First-principles data

* wurtzite CdO [P63mc]: PBE lowest optical-branch frequency at the BZ center (negative for an imaginary mode) 58.78 cm⁻¹
* InGaSb2 [F-43m]: PBEsol+D3 ΔH_f -0.1 eV/atom
* VO2 [I4/mmm], +3% uniaxial strain along [001]: PBEsol unit-cell edge length a 9.651 Å, cell length c 5.950 Å, mass per unit volume 1.988 g/cm³, avg. NN distance r_NN 1.764 Å, shortest V–neighbor distance in the first coordination shell 1.763 Å, longest V–neighbour distance in the first coordination sphere 1.767 Å; vs experimental value: unstrained VO2 (P21/c): density = 4.65 g/cm³
* Ga2Sc2YN5 [R-3m]: PBEsol cell volume per atom 11 A^3/atom
* CuF2, sheet, -1.2% biaxial strain in its plane: PBE valence band maximum below the vacuum level 7.7 eV
* LiCa3MgB3N6 [R-3m]: SevenNet-l3i5+D3(BJ) (machine-learned potential) cell volume per atom 12 A^3/atom
* ZrMoTi2Si4 [Pmmm]: PET-OMat-S (machine-learned potential) ΔH_f -0.4 eV/atom
* SnNb2O6 [P-3m1], at 4 GPa: PBEsol (remark: doubtful) average electron effective mass 1.52 mₑ
* BiFeO3 [R3c], spins alternating (0001) planes: PBEsol mass per unit volume 8.575 g/cm³, avg. NN distance r_NN 2.011 Å; vs experimental value: BiFeO3 (rhombohedral R3c): density = 8.33 g/cm³ (powder, X-ray density, XRD Rietveld)
* anatase TiO2 [I41/amd]: LDA lowest optical-branch frequency at the BZ center (negative for an imaginary mode) 158.4 cm⁻¹
* SnZrHfSe6, two-dimensional crystal: HSEsol electron affinity (EA) 5.6 eV
* LiNaCl2 [R-3m]: PBE+D3(BJ) cell volume per atom 19 A^3/atom